First-principles data

Crystal & Space group & System & Method & Remark & Result \\
\hline
substitutional nitrogen impurity (N_O) in an amorphous oxide of In and Ga in the atomic ratio 1:5 & - & at an O site with original bond lengths of 1.86 and 1.89 Å (Ga–O) and 2.08 Å (In–O) & hybrid DFT (HSE06) & a learned potential made the glass; not checked against measurements, and a related check on crystals missed; a single hole may be bound too weakly; one site in one model & (0/−) charge transition level below the CBM 1.04 eV; (0/−) charge transition level above the VBM 2.20 eV \\
CF$_3$CHO adsorbed on the Rh(100) surface & - & - & RPBE//rev-vdW-DF2 & the same calculation in rev-vdW-DF2 missed its lab check & surface binding energy of the adsorbate, E$_b$ (negative if bound) -0.41 eV; formation energy relative to H$_2$O(g), CH$_4$(g), HF(g) and H$_2$(g) 4.91 eV \\
the reaction Ru(cyclo[CH2CHCHCHCHCH])* → Ru* + cyclo[CH2CHCHCHCHCH]* on Ru(10-15) precovered with 11.8 O per nm² & - & 1.35 nm² cell & harmonic transition-state theory on optB88-vdW//rev-vdW-DF2 & the same calculation in rev-vdW-DF2 missed its lab check on clean surfaces' barriers; the layer rearranges into a higher form than its reference, and a lower one may exist; the barrier may be too high, as the path starts above the reactants' lowest state; the search may have missed a lower arrangement of the layer; a lower path may have been missed; only an estimate, as no saddle converged & log10(k$_1$/s⁻¹), forward step, T = 200 °C -3.4; log10(k$_1$/s⁻¹), forward step, T = 300 °C -0.6; log10(k$_1$/s⁻¹), forward step, T = 400 °C 1.4 \\
ferroelectric orthorhombic zirconia & - & interstitial Au atom ($\mathrm{Au_{i}}$) & hybrid DFT (HSE06) & this charge state isn't settled & nearest-neighbour Au–O distance, charge state -4 2.41 angstrom; nearest-neighbour Au–O distance, charge state -5 2.45 angstrom \\
bare wurtzite ZnO(10-10) & - & C atom (bonded to 3 H and C) of intact adsorbed EtSH, coverage 0.75 per nm² & r2SCAN+rVV10 & at best metastable, as a reacted form is lower & C-H bond length (min) 1.09 angstrom; d$_{max}$(C–H) 1.10 angstrom; r(C-C) 1.51 angstrom; vertical distance above the highest heavy atom of the adsorbate-free surface 2.7 angstrom \\
gaseous IrCp(CO)(thf) & - & name: carbonyl(cyclopentadienyl)(tetrahydrofuran)iridium & ωB97X-D3(BJ) & - & net Hirshfeld charge on the Ir atom 0.01 e; charge on the Cp moiety from Hirshfeld population analysis -0.07 e; charge on the carbonyl ligand from Hirshfeld population analysis -0.18 e; Hirshfeld charge on the tetrahydrofuran ligand 0.23 e \\
hydroxyl-terminated hexagonal La$_2$O$_3$(0001) with a surface OH density of 10.0 nm⁻² & - & C atom (in C2H5Zn; bonded to 2 H, C and Zn) of the adsorbed product of the step O-H* + ZnEt2 → O-ZnEt* + C2H6, adsorbate coverage of 0.83 per nm² & r2SCAN on r2SCAN+rVV10 geometries & one of several forms of this termination; the surface is metastable, as it has a lower form; the product may have lower forms & Bader atomic charge q(C) in the electronic ground state -0.30 e \\
beta-silicon nitride & - & Ta-for-Si substitution ($\mathrm{Ta_{Si}}$) & r2SCAN with HSE06 band edges & this method missed its lab check & maximum stable charge state 1 e \\
beta-Ga2O3 & C2/m & Ca on Ga's site next to Fe on Ga's site, in its lowest form at each charge & DD-r2SCAN & the supercell may bias an open shell's anisotropy; not checked against measurements & lowest principal value of the defect elastic dipole, q = -1, Fermi energy at the valence-band maximum (expansion positive) 15.6 eV; P$_2$ (principal elastic dipole components ordered P$_1$ ≤ P$_2$ ≤ P$_3$, positive = expansive), q = -1, E$_F$ = E$_{VBM}$ 17.6 eV; largest eigenvalue of the defect force-dipole tensor at charge -1, with the Fermi level at the valence band edge (positive when the defect expands the lattice) 20.7 eV \\
pristine (0001) facet of Re & - & ordered monolayer of the carboxylic acid C7H6O2 (R-COOH → RCOO* + ½ H2, R = phenyl), packing density 4.36 molecules/nm², 2 per supercell & rev-vdW-DF2 & this kind of calculation missed its lab check; a ring has leant over, and binds through its carbons & molecular layer thickness, taken as the vertical distance from the uncoated surface's top atom to the layer's top atom, H not counted 5.4 angstrom \\
the second intermediate in the aqueous cleavage of the Si-Ge bond of Si(OH)F2-GeH3 (a cluster model of SiGe) by water & - & 3 further explicit waters, in pure water, associative path; at this point: with the bond broken and a new group on the center & ωB97M-V/SMD//B3LYP-D4 & - & IAO-derived charge of the silicon center 2.06 e; IAO partial charge of the leaving germanium atom -0.30 e \\
Ho-doped monoclinic Hf$_{0.5}$Zr$_{0.5}$O$_2$ (P21/c) with Ho on 12.5% of cation sites and charge-compensating vacancies on 3.12% of O sites & - & fully relaxed, single Hf$_{14}$Zr$_{14}$Ho$_4$O$_{62}$ SQS & DFT (r2SCAN) & not checked against measurements & minimum pseudocubic lattice parameter 5.178 angstrom; median of the three pseudocubic lattice parameters 5.223 angstrom; max(a$_{pc}$, b$_{pc}$, c$_{pc}$) 5.336 angstrom \\
otherwise H-covered Si(001)-2×1 with rebonded SB steps & - & reaction SiH2Br2(g) → SiH2Br* + Br* (dissociative adsorption) at two neighbouring rebonded atoms at a step's foot (bare Si and bare Si), 4.73 nm² cell & transition-state theory on HSE06-D3(BJ)//r2SCAN+rVV10 & r2SCAN+rVV10 missed its lab check on barriers; a lower path may exist & log10 r (r in s⁻¹ per free site), from the gas phase at 1 Torr and 600 °C 4.2; log10 r (r in s⁻¹ per free site), from the gas phase at 1 Torr and 800 °C 3.7; log10 r (r in s⁻¹ per free site), from the gas phase at 1 Torr and 1000 °C 3.4 \\
α-Ga$_2$O$_3$ (R-3c) with 1.04 % of the O atoms substituted by H, i.e. 6.5×10²⁰ H per cm³ & - & without spin-orbit coupling, periodic arrangement of neutral dopant atoms, undoped bulk r2SCAN cell dimensions & DFT (r2SCAN) & not checked against measurements & cell volume times rms matrix element of the dopant potential between conduction states separated by 0.59 Å⁻¹ and lying 1.04 eV from the band edge 200 eV Å³ \\
diamond (carbon) & - & Sn–H defect pair ($\mathrm{Sn_{C}}$–$\mathrm{H_{i}}$), most stable configuration of each charge state & DFT (r2SCAN) & the pair may not be bound & defect relaxation volume for q = 0 21.8 Å3; (dE_f/dε_∥)_min over orientations, (001) biaxial strain, tension positive, q = 0 -1168 meV/%; maximum dE_f/dε over defect orientations for biaxial tensile strain in the (001) plane, charge state 0 -959 meV/%; strain sensitivity of the defect formation energy under [110] uniaxial tensile stress, signed minimum over orientations (q = 0) -682 meV/%; maximum ∂E$_{form}$/∂ε over orientations, uniaxial tension along [110] with lateral relaxation, charge state 0 -469 meV/% \\
zinc blende AlN with Ga on 12.5% of the cation sites and Y on 12.5% of the cation sites & - & stress-free, one quasi-random Al36Ga6Y6N48 cell & HSE06 on r2SCAN+rVV10 geometries & not checked against measurements & valence-band-edge shift from the wurtzite phase, referenced to the anions -0.07 eV; CBM offset from the wurtzite phase with alignment at the anions -0.37 eV \\
aqueous reaction Si(CH$_3$)$_2$F-OSiH$_3$ + H2O (Si–O cleavage, low-k organosilicate cluster model) & - & associative route in pure H₂O, 3 explicit waters in addition to the reactants & ωB97M-V/SMD//B3LYP-D4 & this method missed its lab check; in ωB97M-V/SMD it lies below a neighboring minimum, so is no barrier from that side & ΔG of TS2 vs. separated reactants (H transfer, 25 °C) 91.0 kJ/mol; relative Gibbs energy of TS3 (Si-O scission and H transfer, 25 °C, separated reactants = 0) 89.4 kJ/mol \\
NO/Ti$_5$Si$_3$(0001), Si/Ti-terminated surface & - & simulation cell of 1.44 nm² in the surface plane & r2SCAN+rVV10//rev-vdW-DF2 & not checked against measurements; the surface itself rearranges; at best metastable in rev-vdW-DF2; run without spin, with rev-vdW-DF2's change with spin added; the program warned about an electronic state & mean adsorption energy (per adsorbate, negative for favorable adsorption) at a surface density of 8.3 nm⁻² -2.86 eV \\
amorphous oxide with a metal composition of In:Ga:Zn = 1:2:1 & - & Ga atom (bonded to 4 O; 3.40 Å from the defect) (the lower in coupling of 2 such) at an O vacancy (charge +2; the missing O was bonded to 1 In, 1 Ga and 1 Zn; nearest metals Ga at 1.9 Å, Zn at 2.1 Å, In at 3.0 Å, In at 3.1 Å and In at 3.4 Å) & LAK on r2SCAN geometries & such values missed their lab check; a learned potential made the glass; the structure isn't a minimum in HSE06; includes a lasting rearrangement of the glass & C_Q(⁷¹Ga) -9.7 MHz \\
vitreous Y$_2$Si$_2$O$_7$ & - & one triplet O2 molecule, site of lowest insertion energy in one supercell, nearest atom of the unperturbed glass 2.36 Å from its center, tightest contact O–Y 2.55 Å & PBE0-D3(BJ) on r2SCAN+rVV10 geometries & not checked against measurements; a learned potential made the glass; the search can miss sites where the gas takes an electron or reacts & dissolution energy (referenced to the free gas, negative if favorable) 0.43 eV \\
2H-molybdenum disulfide & - & C–W defect pair ($\mathrm{C_{S}}$–$\mathrm{W_{Mo}}$), 2H polytype, lattice fixed to experiment, defect charge -1, point group Cs & RPBE & - & C-W bond distance at the defect site 2.044 angstrom \\
one Hf atom on free-standing monolayer 1H-MoSe2 with O in place of one Se of the upper face & - & - & rev-vdW-DF2 on r2SCAN+rVV10 geometries & not checked against measurements; from below, a trap on the path costs more to leave; the highest hop lies on one face, not in the crossing; leaving the opening costs more & activation energy for passing through the sheet from above, starting from the landing site 1.85 eV; energy barrier for penetration through the sheet from below, measured from the landing site 0.00 eV \\
amorphous Ga-Zn oxide (Ga:Zn = 1:1) & - & O atom (bonded to 2 Ga and 1 Zn at 1.82 to 2.06 Å), defect-free, quenched sample 3 & LAK on r2SCAN geometries & such values missed their lab check; a learned potential made the glass & electric quadrupole coupling constant C_Q of the O-17 nucleus 4.94 MHz \\
the reaction CH2CC* → CHCC* + H* on Al/Cu-terminated η2-CuAl(001) (axes b < c < a) & - & - & optB88-vdW//rev-vdW-DF2 & the same calculation in rev-vdW-DF2 missed its lab check & E$_{TS}$ − E$_{IS}$, with the adsorbed reactant as initial state 1.19 eV \\